Computed values

Formula	Space group	System	Functional	¹³C hyperfine A-tensor eigenvalue closest to zero [MHz]	Middle principal component of the carbon-13 HFC tensor (ordered by magnitude) [MHz]	A(¹³C) principal value (largest in magnitude) [MHz]	Part of the ¹³C hyperfine constant a_iso due to core-electron spin polarization [MHz]
3C-silicon carbide	F-43m	antisite C on the Si sublattice neighboring O on the C site (CSi–OC), 3C polytype, charge +1, spin 1/2, about C3v symmetry, nucleus: C with 4 Si at 1.87 to 1.89 Å, 3.55 Å from the atom with the most spin, mean of 3 alike	HSE	6.93	7.02	7.62	0.33
carbon (C)	Fd-3m	substitutional Ge atom neighboring a lattice vacancy (GeC–VC), charge -1, spin 1/2, about C2h symmetry, nucleus: C with 4 C at 1.53 to 1.55 Å, 2.44 Å from the atom with the most spin, mean of 4 alike	HSE	5.21	5.30	10.7	-1.70